{"compound": "gas-phase dissociative ionization e⁻ + YCp3 → YCp2 + Cp⁺ + 2 e⁻", "method": "B2GP-PLYP-D3(BJ)//ωB97X-D3(BJ)", "remark": "not checked against measurements", "minimum energy thermochemically required for the reaction at 0 K [eV]": 12.43}
{"compound": "the gas-phase dissociative electron attachment e⁻ + CF2=CH → C2HF + F⁻", "system": "parent molecule: 2,2-difluorovinyl radical", "method": "PBE0-D3(BJ)//ωB97X-D3(BJ)", "remark": "not checked against measurements", "minimum energy thermochemically required for the reaction at 0 K [eV]": -0.32}
{"compound": "gas-phase dissociative ionization e⁻ + SnCl3(NHMe) → SnCl3⁺ + NHMe + 2 e⁻", "method": "r2SCAN-D4//ωB97X-D3(BJ)", "remark": "not checked against measurements", "minimum energy thermochemically required for the reaction at 0 K [eV]": 11.22}
{"compound": "gas-phase EI fragmentation pathway OsI3 + e⁻ → OsI2 + I⁺ + 2e⁻", "method": "PBE0-D3(BJ)//ωB97X-D3(BJ)", "remark": "not checked against measurements; includes a large, rough spin-orbit shift", "minimum energy thermochemically required for the reaction at 0 K [eV]": 12.63}
{"compound": "SF5⁺ + Cl + 2e⁻ channel in electron ionization of gaseous SF5Cl", "method": "ωB97M-V//ωB97X-D3(BJ)", "remark": "not checked against measurements", "minimum energy thermochemically required for the reaction at 0 K [eV]": 12.11}
{"compound": "the gas-phase dissociative ionization e⁻ + SbCl2(OEt) → SbCl2 + OEt⁺ (rearranged) + 2 e⁻", "method": "ωB97M-V//ωB97X-D3(BJ)", "remark": "not checked against measurements", "minimum energy thermochemically required for the reaction at 0 K [eV]": 9.33}
{"compound": "the gas-phase dissociative electron attachment e⁻ + AsOCl2 → AsOCl + Cl⁻", "method": "ωB97M-V//ωB97X-D3(BJ)", "remark": "not checked against measurements", "minimum energy thermochemically required for the reaction at 0 K [eV]": -2.33}
{"compound": "FeF⁺ + F + 2e⁻ channel in electron ionization of gaseous FeF2", "method": "ωB97M-V//ωB97X-D3(BJ)", "remark": "not checked against measurements", "minimum energy thermochemically required for the reaction at 0 K [eV]": 13.88}
{"compound": "gas-phase dissociative electron attachment e⁻ + MgCl(NHtBu) → Mg(NHtBu) + Cl⁻", "method": "r2SCAN-D4//ωB97X-D3(BJ)", "remark": "not checked against measurements", "minimum energy thermochemically required for the reaction at 0 K [eV]": 1.25}
{"compound": "gas-phase dissociative electron attachment e⁻ + InMe2(OtBu) → InMe2 + OtBu⁻", "method": "r2SCAN-D4//ωB97X-D3(BJ)", "remark": "not checked against measurements", "minimum energy thermochemically required for the reaction at 0 K [eV]": 1.55}
{"compound": "electron-impact fragmentation of SiF3O gas into the cation SiOF2⁺ and the atomic anion F⁻", "method": "B2GP-PLYP-D3(BJ)//ωB97X-D3(BJ)", "remark": "not checked against measurements", "minimum energy thermochemically required for the reaction at 0 K [eV]": 12.41}
{"compound": "gas-phase dissociative electron attachment e⁻ + PdCp(NH2) → PdCp⁻ (rearranged) + NH2", "method": "r2SCAN-D4//ωB97X-D3(BJ)", "remark": "not checked against measurements", "minimum energy thermochemically required for the reaction at 0 K [eV]": 1.12}
{"compound": "electron-impact polar dissociation of Ti(NH3) gas to Ti⁻ + NH3⁺", "method": "r2SCAN-D4//ωB97X-D3(BJ)", "remark": "not checked against measurements", "minimum energy thermochemically required for the reaction at 0 K [eV]": 10.06}
{"compound": "the gas-phase dissociative ionization e⁻ + nBu → C2H5⁺ + C2H4 + 2 e⁻", "system": "parent molecule: butyl radical", "method": "ωB97M-V//ωB97X-D3(BJ)", "remark": "not checked against measurements", "minimum energy thermochemically required for the reaction at 0 K [eV]": 8.93}
{"compound": "reaction Ni(CO)3(PH3)(g) + e⁻ → Ni(CO)2(PH3)(g) + CO⁺(g) + 2e⁻", "method": "r2SCAN-D4//ωB97X-D3(BJ)", "remark": "not checked against measurements", "minimum energy thermochemically required for the reaction at 0 K [eV]": 15.34}
{"compound": "InI⁺ + F + 2e⁻ channel in electron ionization of gaseous InFI", "method": "PBE0-D3(BJ)//ωB97X-D3(BJ)", "remark": "not checked against measurements", "minimum energy thermochemically required for the reaction at 0 K [eV]": 11.55}
{"compound": "Ir(SiH3)⁻ + CO channel of dissociative attachment to Ir(SiH3)(CO) in the gas phase", "method": "B2GP-PLYP-D3(BJ)//ωB97X-D3(BJ)", "remark": "not checked against measurements", "minimum energy thermochemically required for the reaction at 0 K [eV]": 0.87}
{"compound": "electron-impact fragmentation of InH3(PH3) gas into the cation InH2(PH3)⁺ and the atomic anion H⁻", "method": "r2SCAN-D4//ωB97X-D3(BJ)", "remark": "not checked against measurements", "minimum energy thermochemically required for the reaction at 0 K [eV]": 8.23}
{"compound": "the gas-phase ion-pair formation e⁻ + Mo(NMe2)4 → Mo(NMe2)3⁺ + NMe2⁻ + e⁻", "method": "ωB97M-V//ωB97X-D3(BJ)", "remark": "not checked against measurements; a ground state's spin is unsure", "minimum energy thermochemically required for the reaction at 0 K [eV]": 8.26}
{"compound": "gas-phase dissociative ionization e⁻ + SnMe3I → SnMe3⁺ + I + 2 e⁻", "method": "r2SCAN-D4//ωB97X-D3(BJ)", "remark": "not checked against measurements", "minimum energy thermochemically required for the reaction at 0 K [eV]": 9.41}
{"compound": "dissociative electron ionisation of an isolated ScH molecule into Sc⁺, neutral H and 2 outgoing electrons", "method": "ωB97M-V//ωB97X-D3(BJ)", "remark": "not checked against measurements; a ground state's spin is unsure; spin-contaminated", "minimum energy thermochemically required for the reaction at 0 K [eV]": 8.75}
{"compound": "the gas-phase ion-pair formation e⁻ + Ta(SiCl3)Cl4 → TaCl4⁺ + SiCl3⁻ + e⁻", "method": "ωB97M-V//ωB97X-D3(BJ)", "remark": "not checked against measurements", "minimum energy thermochemically required for the reaction at 0 K [eV]": 6.15}
{"compound": "gas-phase dissociative ionization e⁻ + SiMe3(NEt2) → SiMe3⁺ + NEt2 + 2 e⁻", "method": "CCSD(T)//ωB97X-D3(BJ)", "remark": "not checked against measurements", "minimum energy thermochemically required for the reaction at 0 K [eV]": 10.36}
{"compound": "the gas-phase dissociative electron attachment e⁻ + SiHEt → SiH + C2H5⁻", "method": "B2GP-PLYP-D3(BJ)//ωB97X-D3(BJ)", "remark": "not checked against measurements", "minimum energy thermochemically required for the reaction at 0 K [eV]": 3.17}